Simulation summary

| crystal | symmetry | case | theory | remark | result |
|---|---|---|---|---|---|
| monoclinic Ni$_{8}$Ge$_{5}$Si$_{3}$ | Pm | point defect Bi$_{\mathrm{Ge}}$ (site 5 of 5), 1 in every 10 substituted | LDA | doubtful: it includes the strain energy of another functional's geometry | energy of substitution 1.99 eV |
| monoclinic Ga$_{4}$PAsSb$_{2}$(010) slab | Cm | 8.3 Å thin film | RPBE | - | VBM depth below vacuum 4.61 eV |
| monoclinic PbSnBa$_{2}$S$_{4}$ | P2$_{1}$ | - | PET-OMat-S (machine-learned potential) | - | formation energy per atom -1.31 eV/atom |
| orthorhombic Nb$_{6}$AsP$_{5}$(010) slab | Imm2 | 15.1 Å thin film | PBEsol | - | N(E) within ~0.2 eV of E$_{F}$ 0.416 states/eV per atom |
| rhombohedral CaCsH$_{3}$ | R$\bar{3}$m | neutral point defect V$_{\mathrm{H}}$, -1% biaxial strain in the (111) plane of the ordered structure, 45-atom supercell | LDA | - | average outward displacement of the defect's nearest neighbors 0.026 angstrom; largest host-atom relaxation distance 0.051 angstrom |
| monoclinic MoTiZrHfSi$_{8}$ | P2 | - | PBE | - | formation energy per atom -0.50 eV/atom |
| rutile GeO2 | P42/mnm | (100) surface, 6.6 Å film | PBE+D3 | doubtful: it includes the strain energy of another functional's geometry | surface energy σ 1.08 J/m^2 |
| trigonal AlGaNP(11$\bar{2}$0) slab | P3m1 | 3.5 Å thin film | HSE06 | - | calculated E$_{g}$^dir 3.543 eV |
| rhombohedral InKS$_{2}$(11$\bar{2}$0) slab | R$\bar{3}$m | 5.8 Å thin film | r2SCAN | - | conduction band minimum below the vacuum level 2.60 eV |
| orthorhombic CoIr$_{2}$(100) slab | Immm | 6.7 Å thin film | PBE | - | N(E) within ~0.2 eV of E$_{F}$ 1.297 states/eV per atom; spin polarisation in the vicinity of the Fermi level -18.41 %; largest single-site spin moment (m$_{max}$) 1.691 Bohr magnetons |
| rhombohedral KGeI$_{3}$ | R3m | - | PBEsol | - | volume per atom 40.4 A^3/atom |
| tetragonal MoGeSi(110) slab | I4mm | 11.6 Å thin film | PBE | - | N(E) within ~0.2 eV of E$_{F}$ 0.555 states/eV per atom |